[DFT-PBEsol] orthorhombic Ti3S in No. 63 (remark: without LO-TO splitting): highest phonon wavenumber at q = 0 (without LO–TO splitting) = 393 cm^-1
[DFT-HSE06] tetragonal ZrSiO4 in No. 141, As_O center, 1 in 32: calculated largest energy gap near the Fermi level = 2.109 eV, calculated E_gap (HOMO-LUMO) = 2.109 eV, net spin magnetisation per cell = 1 μB, largest single-site spin moment (m_max) = 0.335 μB [observed: undoped ZrSiO4 (body-centred tetragonal, I41/amd): band gap = 6.5 eV (approximate experimental value)]
[DFT-r2SCAN] orthorhombic Ag2AuPd5 in No. 55: density of states within about 0.4 eV of the Fermi energy = 0.820 states/eV per atom
[rev-vdW-DF2] Ag2In in Pnma, (010) surface, 8.4 Å film (remark: doubtful): density of states within about 0.2 eV of the Fermi energy = 0.308 states/eV per atom
[CAM-B3LYP] rhombohedral Sb4Te3 in No. 166, Mn_Sb center (6-fold site), 1 in 28 (remark: doubtful): calculated largest energy gap near the Fermi level = 1.367 eV, calculated E_gap (HOMO-LUMO) = 1.367 eV
[DFT-r2SCAN] CaPtSi in P213, Ga substituting for Si, 1 in 16: density of states within about 0.4 eV of the Fermi energy = 0.273 states/eV per atom
[rMS-RPBEl] monoclinic CrMoAs3P in No. 8: density of states within about 0.4 eV of the Fermi energy = 0.371 states/eV per atom
[DFT-r2SCAN] Sr2Zn4Ga3Ge in C222, neutral Ga-on-Zn antisite (site 3 of 3), 30-atom cell, from the pure elements: ΔE_f = -0.20 eV
[r2SCAN+D4] InAlTe3 in P21/c, (010) surface, 12.2 Å film: valence band maximum below the vacuum level = 5.75 eV
[BEEF-vdW] rhombohedral Co3Fe4 (0001) in No. 166, 11.3 Å film: E_vac − E_F = 4.21 eV
[DFT-r2SCAN] chalcopyrite AlLiTe2 (110), 6.7 Å film: valence band maximum below the vacuum level = 5.83 eV
[DFT-r2SCAN] orthorhombic NbTaTi2O8 (001) in No. 71, 10.1 Å film: density of states within about 0.2 eV of the Fermi energy = 0.259 states/eV per atom, electron spin polarization in an energy window around E_F = 77.46 %, largest single-site spin moment (m_max) = 0.586 μB